With rev-vdW-DF2, we obtain for scission of CH2CH* into CH2* and CH* on Al-terminated ZrAl3 (110) in the D0₂₃ (ZrAl3-type) structure a C–C distance at the transition state (breaking bond) of 2.19 Å, a rigid-slab imaginary frequency at the first-order saddle point, given as a positive number of 385 cm⁻¹, a Bader charge on the adsorbate in the transition state (net) of -2.63 e and a ΔZPE‡ (forward) of -0.15 eV.